Calculated properties

Task: estimate the ωB97M-V/SMD//B3LYP-D4 with no outer waters result for the aqueous species VCl2(OH)2(H2O)2⁻ (octahedral coordination, spin triplet).
Answer: HOMO energy -8.593 eV, LUMO energy (may be a diffuse state) 0.621 eV, Gibbs energy of solvation in a continuum solvent -316.0 kJ/mol and magnitude of the dipole moment with the center of mass as origin 10.23 D

Task: estimate the ωB97M-V//r²SCAN+rVV10 result for the ligand transfer F* + AlCl(CH3)2 → CH3* + AlFCl(CH3), which hands CH3 to a top In atom (originally bonded to 6 F; already with 1 CH3 in place of as many F) on InF3 (01-12) (cell area 1.17 nm²) (remark: not checked against measurements; other bonds change too).
Answer: ΔEr from isolated reactants to desorbed products -0.10 eV, reaction energy with products still adsorbed, relative to the separated reactants -2.13 eV and energy change on desorption of the gaseous product 2.02 eV

Q: What does r²SCAN give for lanthanum impurity atoms dissolved in rhodium aluminide (Pm-3m, cubic) (Δμi ≤ 0 and vacancy E_f ≥ 0 as the only bounds on the rich limits, no limits from other compounds) (remark: this method missed its lab check; this route is in doubt)?
A: The Q (V_Al mechanism, equilibrium, Rh-rich, from the most stable site) is 1.66 eV and the activation energy for Al-vacancy-mediated diffusion at equilibrium under Al-rich conditions, referenced to the most stable site is 3.45 eV.

Task: estimate the binary-encounter-Bethe (BEB) theory on G0W0 levels//ωB97X-D3(BJ) result for gaseous BiCl3 (name: bismuth trichloride) (remark: not checked against measurements).
Answer: total electron impact ionisation cross-section at 100 eV 14.0 Å², total electron impact ionisation cross-section at 200 eV 10.5 Å², total electron impact ionisation cross-section at 500 eV 5.91 Å² and total electron impact ionisation cross-section at 1000 eV 3.51 Å²

Q: What does DD-PBE0 on HSE06 geometries give for a Hg(Ge) center in rutile germania (P42/mnm, tetragonal) (charge +1, spin 1/2, about D2h symmetry, nucleus: Ge with 6 O at 1.86 to 1.94 Å, 3.49 Å from the atom with the most spin, mean of 4 alike) (remark: the isotropic part lacks core polarization)?
A: The isotropic hyperfine coupling A_iso of the ⁷³Ge nucleus is 0.56 MHz and the anisotropic ⁷³Ge hyperfine coupling constant b (A∥ = a + 2b) is -0.06 MHz.

Q: What does rev-vdW-DF2 give for Si2H6* dissociation into SiH3SiH2* + H* on the Ru(0001) surface at an acac coverage of 2.5 nm⁻² (1.59 nm² cell, acac: acetylacetonate) (remark: this method missed its lab check on clean surfaces' barriers; an adsorbate has partly split; an adsorbed state may be short-lived; it may split as it lands)?
A: The ETS − EIS, with the adsorbed reactant as initial state is 0.07 eV.

Q: What does r²SCAN with semicore states give for an In atom (bonded to 5 O at 2.11 to 2.20 Å) in amorphous In-Ga oxide (In:Ga = 1:5) (defect-free, quenched sample 7) (remark: such values missed their lab check, which had only other elements; a learned potential made the glass)?
A: The quadrupole coupling constant C_Q of ¹¹⁵In is 148 MHz.

Q: What does rev-vdW-DF2 give for the band of the bend of CH bonded to two C and Hf (mixed with the C-C stretch of CH bonded to two C and Hf; the highest in wavenumber of 6 such; 4 modes per cell) at the reacting site after the step O-H* + HfCp2Cl2 → O-Hf(C5H5)2Cl* + HCl on hydroxylated m-HfO2(-111) with 2.3 terminal and 2.3 bridging OH groups per nm² (simulation cell of 1.3 nm²) (remark: not checked against measurements; the product may have lower forms)?
A: The per-cell infrared absorption intensity for light polarized normal to the surface is 2.2 km/mol.

Q: What does r²SCAN+rVV10 give for the reaction La-O + HBr → La-Br + H-O of one molecule with one La-O bond in amorphous La2Si2O7 (at one 2.4 Å bond picked for a low transition state, with the attacked La bonded to 9 O, and the leaving O to 1 Si and 2 La at angles of 103° and 134° to the bond, in the product) (remark: a learned potential made the glass; other bonds change too; the molecule falls apart with no barrier; the attacked bond doesn't fully break)?
A: The QTAIM charge of the attacked La center is 2.23 e, the partial charge (Bader) on the leaving O is -1.47 e, the Bader charge on the Br atom of the molecule is -0.69 e and the Bader charge on the transferred H atom is 0.61 e.

Task: estimate the r²SCAN ΔSCF on r²SCAN+rVV10 geometries result for an N atom (in a molecule with no bond to the surface; bonded to C and W; one of 2 alike) of intact adsorbed W(NtBu)2(NMe2)2 on (0001) surface of β-Si3N4 with NH2 and NH coverages of 6.0 and 6.0 nm⁻² (θ = 0.67 nm⁻²) (remark: not checked against measurements).
Answer: core-level N 1s binding-energy shift (relative to N bonded to C and W in gaseous W(NtBu)2(NMe2)2) -0.72 eV, initial-state part of the N 1s shift (relative to N bonded to C and W in gaseous W(NtBu)2(NMe2)2) -0.04 eV and final-state (screening) part of the N 1s shift (relative to N bonded to C and W in gaseous W(NtBu)2(NMe2)2) -0.68 eV

Q: What does r²SCAN give for interstitial Cr at a vacancy Frank partial dislocation in silicon (Fd-3m, cubic) (Burgers vector 1/3⟨111⟩, line along ⟨110⟩, fault plane (111), core structure: 5/7 ring, with every atom fourfold, one defect per 15.4 Å of line) (remark: this method missed its lab check)?
A: The binding energy to the dislocation in charge state +1 (positive = attractive) is 0.52 eV and the binding energy to the dislocation in charge state 0 (positive = attractive) is 0.90 eV.

Task: estimate the r²SCAN ΔSCF on r²SCAN+rVV10 geometries result for a Ti atom (in C6H18N3Ti; bonded to 3 N, and to O of the surface) of the adsorbed product of the step O-H* + Ti(NMe2)4 → O-Ti(NMe2)3* + HNMe2 on hydroxylated bixbyite Y2O3(111), with 3.1 bridging OH per nm² (coverage 0.52 per nm²) (remark: its lab check passed, but had no case like this; its calibration, in a metal, may not carry over; the product may have lower forms; less sure, as electrons probably drifted into a level that the hole pulls down; less sure for a transition metal in a compound).
Answer: Ti 2p3/2 core-level binding energy (CLBE, from the surface's pre-adsorption vacuum level, aligned to one measured peak) 460.25 eV

Q: What does r²SCAN+rVV10//rev-vdW-DF2 give for SiH2SiH2* → 2 SiH2* over F-covered, Si-terminated Mo3Si(110) at an F density of 17.7 nm⁻² (A = 1.35 nm²) (remark: not checked against measurements; the surface itself rearranges; only a state on top of the layer, and a chemisorbed one may have been missed; the layer rearranges into a higher form than its reference, and a lower one may exist; an adsorbed state may be short-lived)?
A: The ΔE_rxn (species adsorbed separately) is 0.60 eV.

Task: estimate the r²SCAN+rVV10//rev-vdW-DF2 result for N2(ad) on a Rh(111) slab preloaded with 1.9 acac ligands per nm² (1.57 nm² cell, acac: acetylacetonate) (remark: the same calculation in rev-vdW-DF2 missed its lab check on clean surfaces; the slab's lower magnetic state isn't used).
Answer: adsorption energy E_ads (negative = bound) -0.81 eV

Q: What does RPBE give for Ta_6 cluster adsorbed on Pt(111) (not reacted with the substrate) (remark: the same calculation in r2SCAN+rVV10 missed its lab check; a larger cell may hold a lower, longer shape; rests on an intact structure that is metastable against reacting with the surface)?
A: The energy of the non-flat (heaped or upright) geometry referenced to the flat-lying geometry is 0.29 eV.

Q: What does r²SCAN give for an O atom (bonded to 4 Zn; 2.95 Å from the defect) at interstitial H (charge -1; as a hydroxyl; nearest metals Zn at 2.2 Å, Zn at 2.4 Å, Zn at 2.5 Å, Zn at 2.5 Å and Zn at 2.6 Å) in amorphous indium-zinc oxide (1:2 In:Zn) (remark: not checked against measurements; a learned potential made the glass; it may ionize in a larger cell; metals trap two of the electrons, and in HSE06 such forms are almost never as stable as charge +1; includes a lasting rearrangement of the glass; without the cell's charged background, about 0.2 eV higher per unit of positive charge; with the core hole its sign may differ)?
A: The initial-state O 1s core-level shift (CLS) from the mean O binding energy in the defect-free film is 0.05 eV and the O 1s binding energy shift in the initial-state approximation, relative to the same atom without the defect is 0.12 eV.